Computed values

trigonal RuBaTeO6 (P312) was studied in r²SCAN, where its free path beyond which half of the heat is carried at 300 K by the Boltzmann equation in r2SCAN equals 22.8 nm and its share of the heat-carrying phonons' scattering that is by four-phonon collisions at 300 K by the Boltzmann equation in r2SCAN equals 5.6 %. Within r²SCAN+rVV10, Na2CdS2 (Ibam) is found to have a formation energy of -1.06 eV/atom. Within r²SCAN, PuGe3 (Pm-3m) is found to have a net magnetic moment of 0.00 μB/atom. Within a photodiode's simulation (drift-diffusion, with HSE06's gap and AMSET on r²SCAN's bands), AcGaO3 (Pm-3m) is found to have a bandwidth-efficiency product of 0.00 GHz and a quantum efficiency at 266 nm of 0.00 %. Sc2TiN3 (Immm) (spin-orbit: if heavy) was studied in r²SCAN, where its resistivity at 300 K of a square wire 8 nm wide in r2SCAN, with any correction for spin-orbit coupling equals 27.4 μΩ cm. CuGeF6 (P-1) was studied in r²SCAN, where its bulk modulus equals 37 GPa. hexagonal Hf3Sc (P63/mmc) was studied in r²SCAN, where its density equals 10.69 g/cm³, its energy above competing phases equals 13 meV/atom, its cohesive energy equals 5.82 eV/atom and its states at Fermi level equals 0.62 per eV per atom. β-Ga2O3 (C2/m) was studied in HSE06, on the structure from r²SCAN, where its electronic permittivity in HSE06 equals 3.59. Experimentally, it has an electronic permittivity of 3.61. tetragonal Cd2HgMgSe4 (I-42m) was studied in G0W0@r²SCAN (with r²SCAN's spin-orbit coupling added), where its calculated least direct gap by G0W0 with spin-orbit coupling equals 1.77 eV and its calculated excess of the least direct gap over the band gap by G0W0 with spin-orbit coupling equals 0.00 eV. cubic CdO2 (Pa-3) was studied in r²SCAN, where its bulk modulus equals 126 GPa. Co4MnS8 (C2/m) was studied in r²SCAN, where its depth of absorption at 30.4 nm by TDDFT equals 54.2 nm, its depth of absorption at 58.4 nm by TDDFT equals 8.0 nm, its reflectance at 30.4 nm by TDDFT equals 0.46 % and its reflectance at 58.4 nm by TDDFT equals 26.8 %. Y5TeS5 (C2/m) was studied in r²SCAN, where its net magnetic moment equals 0.00 μB/atom. AlB2-type TiB2 (P6/mmm) was studied in isotropic Eliashberg theory in r²SCAN, where its superconducting temperature by isotropic Eliashberg theory in r2SCAN, with any correction for spin-orbit coupling equals 0.0 K. marcasite-type FeP2 (Pnnm) was studied in HSE06, where its calculated band gap equals 1.56 eV. Experimentally, FeP2 (Pnnm) has a band gap of 0.4 eV (C18). Within r²SCAN, trigonal SnTl3Ba2 (P3m1) is found to have a net magnetic moment of 0.00 μB/atom. cubic CdNa6Cl8 (Fm-3m) was studied in r²SCAN, where its shear modulus equals 14 GPa and its Young's modulus equals 35 GPa. the (010) orthorhombic In5Au3La2 surface (Cmc21) was studied in r²SCAN, where its surface energy equals 0.78 J/m2. tetragonal ordered BeTe0.6Se0.4 (I-4m2) was studied in an independent-particle absorption spectrum (r²SCAN, shifted to HSE06's gap), where its calculated height of the onset of absorption above the band gap equals 1.29 eV, its birefringence at 589 nm equals 0.014 and its refractive index at 589 nm equals 2.65. Within PBEsol, rhombohedral V3N2 (R-3c) is found to have a logarithmic mean energy of the phonons that couple of 33.2 meV, a London penetration depth without defects of 71 nm, a coherence length without defects of 40 nm, a spread of the superconducting gap over the Fermi surface of 33 % and a product of λ and the phonons' mean square energy of 1023 meV². Within strained cells' levels (r²SCAN, without spin-orbit coupling), rhombohedral ordered Cd0.8Zn0.2Se (R3m) is found to have an electrons' deformation potential of 4.2 eV. trigonal SnZrSe4 (P-3m1) (temperature: 900, bands: hse06, carriers: electrons, doping: 19) was studied in strained cells' stresses (r²SCAN), where its longitudinal modulus, as AMSET was given it equals 45 GPa. Within r²SCAN, Na3Si3N5 (P-1) is found to have a mean linear thermal expansion at 300 K in the full quasi-harmonic approximation by r2SCAN of 7.2 10⁻⁶/K and a share of the positive part of the expansion at 300 K that modes with a negative Grüneisen parameter cancel, by r2SCAN of 0.00 %. Within Boltzmann equation in the hybrid HSE06, with Sn's mass set to 72.6, tetragonal ordered Sn0.5Si0.5O2 (I-4) (temperature: 300, mass of: Sn, mass: 72.6) is found to have a share of the lattice thermal conductivity that is tunnelling between modes at 300 K by the Boltzmann equation in HSE06, with one element's mass changed of 7.86 %, a share of the heat-carrying phonons' scattering that is by four-phonon collisions at 300 K by the Boltzmann equation in HSE06, with one element's mass changed of 64.2 %, a free path beyond which half of the heat is carried at 300 K by the Boltzmann equation in HSE06, with one element's mass changed of 7.0 nm, a lattice thermal conductivity along a at 300 K by the Boltzmann equation in HSE06, with one element's mass changed of 3.18 W/(m K), a lattice thermal conductivity along b at 300 K by the Boltzmann equation in HSE06, with one element's mass changed of 3.18 W/(m K) and a lattice thermal conductivity along c at 300 K by the Boltzmann equation in HSE06, with one element's mass changed of 2.22 W/(m K). Within Boltzmann equation in r²SCAN, with O's mass set to 107.9, orthorhombic Ag2O3 (Fdd2) (temperature: 300, mass of: O, mass: 107.9) is found to have a share of the lattice thermal conductivity that is tunnelling between modes at 300 K by the Boltzmann equation in r2SCAN, with one element's mass changed of 2.51 %, a share of the heat-carrying phonons' scattering that is by four-phonon collisions at 300 K by the Boltzmann equation in r2SCAN, with one element's mass changed of 5.0 %, a free path beyond which half of the heat is carried at 300 K by the Boltzmann equation in r2SCAN, with one element's mass changed of 74.3 nm, a lattice thermal conductivity along a at 300 K by the Boltzmann equation in r2SCAN, with one element's mass changed of 9.83 W/(m K), a lattice thermal conductivity along b at 300 K by the Boltzmann equation in r2SCAN, with one element's mass changed of 9.32 W/(m K) and a lattice thermal conductivity along c at 300 K by the Boltzmann equation in r2SCAN, with one element's mass changed of 5.13 W/(m K).